| crystal | space group | theory | result |
|---|---|---|---|
| Ca3Pt3Zn | Cmcm | r2SCAN | Pt 5d electron count per atom (filled states) 9.4; Pt 5d-band center vs. E_F (occupied states) -3.14 eV; Zn 3d electron count per atom (filled states) 10; Zn 3d-band center vs. E_F (occupied states) -7.35 eV |
| Dy2AlGe2 | P4/mbm | r2SCAN | Dy 5d electron count per atom (filled states) 2.3; Dy 5d-band center vs. E_F (occupied states) -2.79 eV; Al 3p electron count per atom (filled states) 2.0; Al 3p-band center vs. E_F (occupied states) -3.78 eV; Ge 4s electron count per atom (filled states) 1.3; Ge 4s-band center vs. E_F (occupied states) -9.42 eV |
| Nd4N2Te3 | Pnma | r²SCAN+rVV10 | Nd 5d electron count per atom (filled states) 1.7; occupied Nd 5d band center relative to the valence band maximum -2.72 eV; N 2p electron count per atom (filled states) 4.0; occupied N 2p band center relative to the valence band maximum -2.39 eV; Te 5s electron count per atom (filled states) 1.7; occupied Te 5s band center relative to the valence band maximum -10.83 eV |
| La6AgIn | I4/mmm | r2SCAN | In 5s electron count per atom (filled states) 1.1; In 5s-band center vs. E_F (occupied states) -5.53 eV; In 5p electron count per atom (filled states) 2.0; In 5p-band center vs. E_F (occupied states) -1.49 eV |
| SrCu2Zn | R3m | r2SCAN | Cu 3d electron count per atom (filled states) 9.8; Cu 3d-band center vs. E_F (occupied states) -3.10 eV; Zn 3d electron count per atom (filled states) 10; Zn 3d-band center vs. E_F (occupied states) -7.56 eV |
| YSc4Mg | P4/mmm | r2SCAN | Y 4d electron count per atom (filled states) 2.2; Y 4d-band center vs. E_F (occupied states) -1.10 eV; Sc 3d electron count per atom (filled states) 1.9; Sc 3d-band center vs. E_F (occupied states) -0.84 eV |
| BaMg2PtGe | I4mm | r2SCAN | Ba 5p electron count per atom (filled states) 6.0; Ba 5p-band center vs. E_F (occupied states) -13.51 eV; Pt 5d electron count per atom (filled states) 9.5; Pt 5d-band center vs. E_F (occupied states) -2.93 eV; Ge 4s electron count per atom (filled states) 1.7; Ge 4s-band center vs. E_F (occupied states) -8.12 eV |
| CaZnSi2O6 clinopyroxene | - | r2SCAN | Zn 3d electron count per atom (filled states) 10; occupied Zn 3d band center relative to the valence band maximum -3.54 eV; Si 3p electron count per atom (filled states) 0.9; occupied Si 3p band center relative to the valence band maximum -4.70 eV; O 2p electron count per atom (filled states) 5.2; occupied O 2p band center relative to the valence band maximum -2.94 eV |
| SrMg9Ag2 | I4_1/amd | r2SCAN | Ag 4d electron count per atom (filled states) 9.9; Ag 4d-band center vs. E_F (occupied states) -5.21 eV |
| Sc2H | Pna2_1 | r2SCAN | Sc 3d electron count per atom (filled states) 1.9; Sc 3d-band center vs. E_F (occupied states) -1.12 eV; H 1s electron count per atom (filled states) 1.3; H 1s-band center vs. E_F (occupied states) -6.06 eV |
| BaTlInAs2 | C2/m | r²SCAN+rVV10 | Ba 5p electron count per atom (filled states) 5.9; occupied Ba 5p band center relative to the valence band maximum -13.85 eV; Tl 6s electron count per atom (filled states) 1.7; occupied Tl 6s band center relative to the valence band maximum -5.61 eV; Tl 6p electron count per atom (filled states) 1.5; In 5s electron count per atom (filled states) 1.0 |
| PdPtAgBi | F-43m | r2SCAN | Pd 4d electron count per atom (filled states) 9.5; Pd 4d-band center vs. E_F (occupied states) -2.61 eV; Pt 5d electron count per atom (filled states) 9.2; Pt 5d-band center vs. E_F (occupied states) -2.83 eV; Ag 4d electron count per atom (filled states) 9.8; Ag 4d-band center vs. E_F (occupied states) -4.62 eV |